optPBE-vdW run on AuInTe2 (I-42m) finished: conduction-band effective mass = 0.25 mₑ